1. VTi2C3 (I4/mmm, No. 139): DFT (r2SCAN) (remark: metallic, and in good metals electrons carry most of the heat) electronic thermal conductivity by Wiedemann Franz at 300 K (PBEsol) 25.00 W/(m K), Debye mean of the sound speeds 6.95 km/s, highest sound speed in any direction 10.57 km/s, lowest sound speed in any direction 6.07 km/s, acoustic impedance of a polycrystal 53.8 MRayl, least lattice thermal conductivity at 300 K by Cahill's model 1.71 W/(m K)